optB88-vdW//r2SCAN+rVV10 predicts that the reaction Si-H* + AsH3 → Si-AsH2* + H2 on H-passivated Si(110) with a single H bonded to every outermost Si atom (A = 1.25 nm² per cell) (remark: r2SCAN+rVV10 missed its lab check on barriers) has an activation barrier (from the adsorbed state) of 1.99 eV and a transition-state energy (relative to the separated reactants) of 1.78 eV.

ωB97M-V//r2SCAN+rVV10 predicts that the ligand transfer O* + TiF4 → O-TiF3* + F*, which hands F to a top Mo atom (originally bonded to 6 O) on α-MoO₃ (010), clean surface (surface area of 1.29 nm² per cell) (remark: not checked against measurements; a lower path may exist; the slab may be too thin) has an activation barrier (from the adsorbed state) of 1.12 eV, a transition-state energy (relative to the separated reactants) of 0.65 eV, a reverse barrier of 0.00 eV and an overall barrier (largest rise from any state to a later one) of 1.12 eV.

ωB97M-V//r2SCAN+rVV10 with a CCSD(T) cluster correction gives the reaction O-H* + SiMe3(OMe) → O-SiMe3* + MeOH (first ligand exchange) on non-crystalline SiO₂ with 4.1 surface OH per nm² (A = 1.45 nm² per surface cell) (remark: r2SCAN+rVV10 missed its lab check on barriers; one patch of a glass that a learned potential made) an activation barrier (from the adsorbed state) of 1.51 eV, a transition-state energy (relative to the separated reactants) of 0.42 eV, a reverse barrier (from the adsorbed products) of 1.31 eV and an overall barrier (largest rise from any state to a later one, desorption included) of 1.51 eV.

rev-vdW-DF2//r2SCAN+rVV10 predicts that the reaction N-SiH2I* + NH2 → N-SiHI* + NH3 (hydrogen abstraction by a radical; following N-H* + SiH2I2 → N-SiH2I* + HI; the grafted Si is bonded to one NH of the surface) on β-Si₃N₄(0001) (NH₂: 6.0/nm², NH: 6.0/nm²) (in-plane supercell area of 1.50 nm²) (remark: not checked against measurements) has an activation barrier (from the adsorbed state) of -0.03 eV, a transition-state energy (relative to the separated reactants) of -0.28 eV, a reverse barrier (from the adsorbed products) of 1.11 eV and an overall barrier (largest rise from any state to a later one, desorption included) of 0.29 eV.